DFT results

- GaMoF6 in #148: r2SCAN+U F 2p PDOS per atom integrated over occupied states 5.6, centroid of the occupied F 2p PDOS (E_VBM = 0) -4.27 eV